First-principles data

Formula, Case, Functional, Remark, Phonon-scattering resonance frequency f_res [THz]
3C-SiC, "As_C defect, q = +1", PBEsol (partly with r2SCAN force constants) + T-matrix, not checked against measurements; the defect's scattering is probably a little low; a weak resonance can come from the cell's size, 5.0